{"formula": "monoclinic Sr3MgZr4(AsO4)8", "sg": "Cm", "case": "(11-1) face", "xc": "DFT (r2SCAN)", "remark": "perhaps lowered by a distortion", "surface formation energy [J m⁻²]": 0.88}